{"compound": "tetragonal NbVMoAu", "space_group": "P4/nmm, #129", "method": "PBEsol", "net spin moment [μB/atom]": 0.00}
{"compound": "orthorhombic InGaS₃", "space_group": "Cmc2₁, #36", "method": "G0W0 with the Wannier-Mott model (from r²SCAN)", "remark": "with the binding by the Wannier-Mott model", "G0W0-BSE energy of the first direct exciton [eV]": 3.09}